Simulation summary

Calculations on Al incorporated on the Hf sublattice in monoclinic HfMo$_2$O$_8$ (space group C2/c, #15) (in the growth regime where the defect forms most readily) with r²SCAN with HSE06 band edges yield a midgap formation energy of 2.71 eV. With DFT-r2SCAN, we obtain for the 193Ir Mössbauer parameters of BaIrCuAl$_5$ (space group Imm2, #44) a quadrupole splitting ΔE$_Q$ of Ir of -0.64 mm/s, an EFG V$_{zz}$ (Ir) of -4.02 ×10²¹ V/m² and an EFG asymmetry parameter η at the Ir site of 0.47. With DFT-r2SCAN, we obtain for SrIrF$_6$ (space group P$\bar{1}$, #2) a theoretical band gap with SOC of 0.75 eV. Calculations on YbAuSb (space group P6$_3$mc, #186) with DFT-r2SCAN yield an EFG V$_{zz}$ (Au) of 11.1 ×10²¹ V/m², an EFG asymmetry parameter η at the Au site of 0.00, an Au quadrupolar coupling constant C$_Q$ (absolute value) of 147 MHz and a frequency of the uppermost Au NQR line of 73.3 MHz. With DFT-HSE06, we obtain for Rb$_6$AlS$_4$ (space group P6$_3$mc, #186) a theoretical E$_g$ of 0.97 eV. With DFT-r2SCAN, we obtain for CaRhIrP$_2$ (space group C2/m, #12) an EFG asymmetry parameter η at the Rh site of 0.27. Calculations on N on the O site in Sr$_2$PO$_3$N (space group Pnma, #62) (Wyckoff 8d, x = 0.23, y = 0.53, z = 0.33, optimal growth conditions for forming this defect) with r²SCAN with HSE06 band edges yield an energy of formation for net charge 0 with the electron chemical potential at the VBM of 1.46 eV. With r²SCAN+SOC, we obtain for holes in Bi2Se2S (space group R-3m) (remark: The undoped crystal's own electrons and holes change the coefficient by 10 μV/K or more up to 10¹⁸ per cm³ at 300 K, up to 10¹⁹ at 600 K and up to 10²⁰ at 900 K, and the second set's often at heavier doping and lower temperature too. Those values, of which some even have their sign reversed, hang on the gap, and on giving electrons and holes the same relaxation time. r2SCAN usually makes a gap too narrow. HSE06 gives these bands a gap of 0.13 eV) a maximum S²σ/τ at 900 K of 71 ×10¹⁰ W/(m K² s).